Simulation summary

crystal & space group & case & theory & remark & result \\
\hline
Si2N2O & Cmc21 & O on N's site next to a vacancy of Si, in its lowest form at each charge & DD-r2SCAN & the supercell may bias an open shell's anisotropy; not checked against measurements & slope of the defect formation energy versus biaxial strain in the (001) plane (tensile positive) for charge state 0 88 meV/%; formation energy change per unit tensile strain under [100] uniaxial stress, defect charge 0 46 meV/% \\
Al(CH3CH(CH2)CH3)2F adsorbed on Al/Co-terminated CoAl(110) & - & - & r2SCAN+rVV10//rev-vdW-DF2 & the same calculation in rev-vdW-DF2 missed its lab check; some starts fell apart, so it may be short-lived; the slab's lower magnetic state isn't used & energy of adsorption (negative = exothermic) -2.25 eV; ΔE_f [Al(s), CH4(g), HF(g), H2(g) reference] 2.18 eV \\
amorphous indium gallium zinc oxide with an atomic ratio of In:Ga:Zn = 3:2:1 & - & O atom (of a hydroxyl; neighbours Zn at 2.05 Å (which has 5 O), In at 2.16 Å (6 O), In at 2.63 Å (6 O); H at 0.975 Å; 0.97 Å from the defect) at interstitial H (charge +1; as a hydroxyl; nearest metals Zn at 2.4 Å, Ga at 2.5 Å, In at 2.6 Å, In at 2.9 Å and Ga at 3.0 Å) & DFT (r2SCAN) & not checked against measurements; a learned potential made the glass; without the cell's charged background, about 0.2 eV higher per unit of positive charge; with the core hole its sign may differ & initial-state O 1s binding energy relative to the average for oxygen in the defect-free film 0.52 eV; defect-induced initial-state shift in the O 1s binding energy of the same atom 0.82 eV \\
non-crystalline InGaZnO4 & - & In atom (with a share of the trapped electrons; neighbours O at 2.09 and 2.35 Å; nearest metal Zn at 2.77 Å; 1.39 Å from the defect) at an O vacancy (charge 0; the missing O was bonded to 2 In and 2 Zn; nearest metals In at 1.4 Å, Zn at 1.8 Å, In at 2.4 Å, Zn at 2.8 Å and In at 3.8 Å) & LAK ΔSCF on r2SCAN geometries & not checked against measurements; a learned potential made the glass & core-electron binding energy shift ΔCEBE of In 3d from the In mean in the defect-free film -0.20 eV \\
process MoHF4(g) + e⁻ → MoF4(g) + H⁺(g) + 2e⁻ & - & - & ωB97M-V//ωB97X-D3(BJ) & not checked against measurements & thermodynamic threshold (T = 0 K) 15.19 eV \\
the gas-phase dissociative electron attachment e⁻ + Fe(CO) → Fe⁻ + CO & - & - & ωB97M-V//ωB97X-D3(BJ) & not checked against measurements; unsure, as CCSD(T) disagrees; a ground state's spin is unsure; the neutral has a lower form & thermodynamic threshold (T = 0 K) -0.21 eV \\
aqueous [Fe(C3H4N2)(OH)(H2O)4]⁺ & - & octahedral, quintet, ligand bound by 1 ring N, protonated at ring N; ligand, in any protonation state: imidazole & ωB97M-V/SMD//B3LYP-D4 with no outer waters & - & HOMO energy -8.188 eV; LUMO energy (may be a diffuse state) 0.525 eV; implicit-solvent free energy of solvation -293.1 kJ/mol; μ about the COM 7.36 D \\
amorphous SiO2 surface with an OH density of 4.1 nm⁻² & - & reaction O-H* + RuO4 → O-RuO3(OH)* at a full inhibitor layer of 1,3-dimethylimidazol-2-ylidene (bound by IMe + H* → C5H9N2*; 0.7 per nm²), A = 1.45 nm², P = 10 Pa & transition-state theory on optB88-vdW//r2SCAN+rVV10 & not checked against measurements; one patch of a glass that a learned potential made; the product can fall back, so it assumes a further step that takes 1 s; the slab has a lower form; with estimated vibrations & log10 of the net rate per site in s⁻¹ at 150 °C, for this reaction in the absence of competing ones -17.9; log10 of the net rate per site in s⁻¹ at 250 °C, for this reaction in the absence of competing ones -16.8; log10 of the net rate per site in s⁻¹ at 350 °C, for this reaction in the absence of competing ones -16.0 \\